Relaxed structures from a DFT study of Fe on C's site in C (Fd-3m)

They can include metastable forms, forms that only their symmetry keeps from distorting, and reference structures, such as a clean host or a free molecule. Many lattices were held, and may come from another functional. Learned potentials proposed many of the starting structures, and made any amorphous part.

A supercell with the defect (215 C and 1 Fe atoms), relaxed in r2SCAN:
216
Lattice="0 0 10.6793 0 -10.6793 0 10.6793 0 0" pbc="T T T"
C 4.116 -6.786 0.334
C 2.113 -4.782 0.332
C 0.442 -10.237 0.444
C 4.006 -10.237 0.443
C 7.57 -10.239 0.445
C 2.226 -8.462 0.445
C 5.808 -8.478 0.443
C 9.342 -8.457 0.444
C 0.437 -6.674 0.445
C 7.567 -6.676 0.443
C 5.793 -4.896 0.445
C 9.342 -4.894 0.443
C 0.422 -3.092 0.444
C 4.004 -3.107 0.445
C 7.567 -3.112 0.444
C 2.224 -1.332 0.443
C 5.788 -1.333 0.444
C 9.34 -1.33 0.445
C 6.686 -9.356 1.333
C 10.223 -9.355 1.336
C 3.115 -9.348 1.335
C 1.308 -7.592 1.344
C 4.922 -7.592 1.325
C 8.454 -7.566 1.335
Fe 3.113 -5.784 1.336
C 6.678 -5.785 1.335
C 10.231 -5.785 1.335
C 1.307 -3.977 1.326
C 4.922 -3.978 1.344
C 8.454 -4.003 1.335
C 3.115 -2.221 1.335
C 6.686 -2.214 1.336
C 10.223 -2.214 1.333
C 1.333 -0.445 1.335
C 4.896 -0.445 1.335
C 8.454 -0.445 1.335
C 2.224 -10.237 2.226
C 5.788 -10.237 2.225
C 9.34 -10.239 2.225
C 0.422 -8.478 2.226
C 4.005 -8.462 2.224
C 7.567 -8.458 2.225
C 5.793 -6.675 2.224
C 9.342 -6.676 2.226
C 0.437 -4.895 2.224
C 7.567 -4.894 2.226
C 2.226 -3.107 2.224
C 5.808 -3.092 2.226
C 9.342 -3.112 2.225
C 0.442 -1.333 2.225
C 4.006 -1.332 2.226
C 7.57 -1.33 2.225
C 2.113 -6.787 2.337
C 4.117 -4.783 2.337
C 1.33 -9.354 3.119
C 4.895 -9.347 3.115
C 8.453 -9.346 3.116
C 3.106 -7.592 3.142
C 6.677 -7.565 3.115
C 10.225 -7.569 3.12
C 1.307 -5.794 3.143
C 4.922 -5.776 3.142
C 8.454 -5.785 3.116
C 3.124 -3.977 3.143
C 6.684 -4 3.119
C 10.232 -4.004 3.115
C 1.335 -2.222 3.115
C 4.899 -2.216 3.119
C 8.456 -2.223 3.116
C 3.115 -0.445 3.116
C 6.677 -0.444 3.116
C 10.232 -0.446 3.116
C 0.442 -10.239 4.007
C 4.005 -10.237 4.007
C 7.564 -10.234 4.005
C 2.223 -8.478 4.028
C 5.785 -8.454 4.004
C 9.341 -8.457 4.007
C 0.422 -6.676 4.028
C 4.004 -6.674 4.012
C 7.567 -6.675 4.007
C 2.226 -4.895 4.013
C 5.808 -4.893 4.028
C 9.342 -4.894 4.007
C 0.445 -3.115 4.004
C 4.006 -3.092 4.028
C 7.569 -3.112 4.007
C 2.225 -1.333 4.007
C 5.788 -1.331 4.007
C 9.345 -1.335 4.005
C 3.114 -9.355 4.906
C 6.675 -9.344 4.895
C 10.233 -9.346 4.896
C 1.33 -7.569 4.904
C 4.895 -7.565 4.897
C 8.453 -7.566 4.897
C 3.115 -5.785 4.898
C 6.686 -5.783 4.906
C 10.223 -5.786 4.906
C 1.335 -4.004 4.897
C 4.899 -4 4.904
C 8.456 -4.003 4.897
C 3.116 -2.214 4.906
C 6.676 -2.223 4.896
C 10.234 -2.225 4.895
C 1.333 -0.446 4.897
C 4.896 -0.444 4.897
C 8.454 -0.445 4.895
C 2.225 -10.24 5.79
C 5.786 -10.234 5.784
C 9.344 -10.235 5.785
C 0.442 -8.457 5.789
C 4.005 -8.457 5.787
C 7.564 -8.455 5.784
C 2.224 -6.676 5.787
C 5.788 -6.675 5.787
C 9.34 -6.675 5.789
C 0.442 -4.894 5.787
C 4.006 -4.894 5.787
C 7.57 -4.894 5.79
C 2.225 -3.112 5.787
C 5.788 -3.112 5.789
C 9.345 -3.114 5.784
C 0.444 -1.335 5.784
C 4.005 -1.33 5.789
C 7.565 -1.334 5.785
C 1.333 -9.346 6.676
C 4.896 -9.346 6.673
C 8.454 -9.345 6.675
C 3.115 -7.566 6.675
C 6.677 -7.566 6.673
C 10.232 -7.566 6.676
C 1.333 -5.785 6.675
C 4.896 -5.785 6.675
C 8.454 -5.785 6.675
C 3.115 -4.003 6.675
C 6.677 -4.003 6.676
C 10.232 -4.003 6.673
C 1.333 -2.223 6.673
C 4.896 -2.223 6.676
C 8.454 -2.224 6.675
C 3.115 -0.445 6.675
C 6.675 -0.445 6.675
C 10.234 -0.445 6.675
C 0.444 -10.234 7.565
C 4.005 -10.239 7.559
C 7.565 -10.235 7.564
C 2.225 -8.458 7.562
C 5.788 -8.457 7.56
C 9.345 -8.455 7.565
C 0.442 -6.675 7.562
C 4.006 -6.676 7.562
C 7.57 -6.675 7.559
C 2.224 -4.894 7.562
C 5.788 -4.895 7.562
C 9.34 -4.894 7.559
C 0.442 -3.112 7.56
C 4.005 -3.112 7.562
C 7.564 -3.114 7.565
C 2.225 -1.33 7.559
C 5.786 -1.335 7.565
C 9.344 -1.334 7.564
C 3.116 -9.356 8.443
C 4.899 -7.569 8.445
C 6.686 -5.786 8.443
C 10.223 -5.783 8.443
C 1.33 -4 8.445
C 3.114 -2.214 8.443
C 6.676 -9.346 8.453
C 10.234 -9.344 8.455
C 1.335 -7.565 8.452
C 8.456 -7.566 8.452
C 3.115 -5.785 8.451
C 4.895 -4.004 8.452
C 8.453 -4.003 8.453
C 6.674 -2.225 8.455
C 10.233 -2.223 8.453
C 1.333 -0.444 8.452
C 4.896 -0.446 8.452
C 8.454 -0.445 8.454
C 2.225 -10.237 9.341
C 5.788 -10.239 9.341
C 9.345 -10.234 9.343
C 0.446 -8.454 9.345
C 4.006 -8.477 9.321
C 7.569 -8.457 9.341
C 2.226 -6.675 9.337
C 5.808 -6.676 9.321
C 9.342 -6.675 9.341
C 0.422 -4.893 9.321
C 4.005 -4.896 9.337
C 7.567 -4.895 9.341
C 2.223 -3.092 9.321
C 5.784 -3.115 9.345
C 9.34 -3.112 9.341
C 0.442 -1.331 9.341
C 4.005 -1.333 9.341
C 7.564 -1.335 9.343
C 4.899 -9.354 10.23
C 1.335 -9.347 10.234
C 8.456 -9.346 10.233
C 3.125 -7.592 10.207
C 6.684 -7.569 10.23
C 10.232 -7.565 10.234
C 1.308 -5.776 10.207
C 4.922 -5.794 10.207
C 8.454 -5.785 10.233
C 3.106 -3.977 10.207
C 6.677 -4.004 10.234
C 10.225 -4 10.23
C 1.33 -2.216 10.23
C 4.895 -2.223 10.234
C 8.453 -2.223 10.233
C 3.115 -0.445 10.233
C 6.677 -0.446 10.233
C 10.232 -0.444 10.233
